Computed values

HSE06 run on Sr2Ni(PO4)2(010) surface [P2_1/c, no. 14], outermost layer Sr, subsurface O, from the bulk band edges finished: valence band maximum below the vacuum level = 6.29 eV
r2SCAN+U run on Sr2MnMoO6 [P21/c], (010) surface, ending in O over O finished: position of filled surface states above the valence band edge = 0.34 eV, average surface stress (f_xx + f_yy)/2 (positive in tension) = 0.5 N/m
DD-RSH-CAM run on antifluorite disodium sulfide [Fm-3m, no. 225], Ca replacing Na finished: (+1/0) CTL above the VBM = 4.83 eV, donor ionization energy (+1/0) = 0.11 eV
HSE06 run on SrLuCuS3 [Cmcm], interstitial H finished: (+1/-1) CTL above the VBM = 1.70 eV, (+1/-1) CTL below the CBM = 0.57 eV
r2SCAN+rVV10 with HSE06 band edges run on Al2TeSe2 [I41md], Te on Se's site (remark: further charges may be stable) finished: zero-phonon line for hole capture in charge state -2 = 3.02 eV, reorganisation energy λ for hole capture by a centre of charge -2 = 0.96 eV, average vibrational quantum for hole capture by a center of charge -2 = 27 meV, lower limit of the Huang-Rhys parameter for hole capture at q = -2 = 35.8, classical barrier for nonradiative hole capture in charge state -2 = 1.10 eV, photoluminescence peak energy for radiative recombination of a valence-band hole with the defect in charge state -2 = 2.06 eV
r2SCAN+rVV10 with HSE06 band edges run on AgAlTeSe [I2_12_12_1, no. 24], missing Se atom, defect formation energy minimized over growth conditions finished: formation energy with the Fermi level at midgap = 1.84 eV
r2SCAN+rVV10 with HSE06 band edges run on Mg2In2Se5 [P-3m1, no. 164], N replacing Se, Wyckoff position 2d (1/3, 2/3, 0.82) (remark: further charges may be stable) finished: number of unpaired spins in charge state 0 = 1, number of unpaired spins in charge state -1 = 0.00
DD-RSH-CAM run on luzonite-type In0.25Ga0.75P, interstitial H finished: (+1/-1) CTL above the VBM = 1.38 eV, (+1/-1) CTL below the CBM = 0.77 eV
r2SCAN run on UOsB4(010) surface [Cmmm, no. 65], outermost layer U, subsurface 2 B finished: average surface stress (f_xx + f_yy)/2 (positive in tension) = 4.2 N/m
r2SCAN run on dilithium molybdate(10-11) surface [R-3, no. 148], outermost layer O, subsurface Li, Mo, O, Li (out of LiO) and 2 O and, on the other side, outermost layer O (out of LiO), subsurface Li, Li, O, Mo, O, O and O finished: average surface formation energy = 0.55 J/m2, position of filled surface states above the valence band edge = 0.94 eV, mean direction-averaged surface stress (tensile positive) = -0.3 N/m
r2SCAN with HSE06 band edges run on ordered PbZr0.5Ti0.5O3 [R3m, no. 160], Ce replacing Pb, Wyck. 3a, frac. coords. 0 0 0.5 (remark: further charges may be stable) finished: photoluminescence linewidth at 300 K for recombination of a conduction-band electron with the defect in charge state +2 = 0.57 eV
r2SCAN+rVV10 run on hafnium trisulphide(10-1) surface [P2_1/m, no. 11], outermost layer half a layer of S, subsurface Hf, half a layer of S and S finished: surface energy = 0.47 J/m2
r2SCAN with HSE06 band edges run on Ba3AlF9 [Pnma, no. 62], native Al interstitial (remark: further charges may be stable) finished: zero-phonon line for hole capture in charge state 0 = 6.30 eV, reorganisation energy λ for hole capture by a centre of charge 0 = 1.17 eV, photoluminescence peak energy for radiative recombination of a valence-band hole with the defect in charge state 0 = 5.13 eV, 300 K emission peak width (FWHM) for capture of a VBM hole by the 0 charge state = 0.66 eV
r2SCAN with HSE06 band edges run on Li4SeO5 [C2/c, no. 15], N replacing O, at (0, 0.37, 0.25), Wyckoff 4e, for the growth condition that minimizes the defect's E_f finished: formation energy with the Fermi level at midgap = 4.28 eV
r2SCAN run on hafnium indium carbide MAX phase, dilute O replacing C finished: solution enthalpy at the solid solubility limit = 0.50 eV, change in volume on solute incorporation = -2.7 Å³ per solute atom
HSE06 run on CsDyCdTe3 [Cmcm], (011) surface, ending in Cd over Te, from the bulk band edges (remark: 4f levels left out) finished: conduction band minimum below the vacuum level = 2.84 eV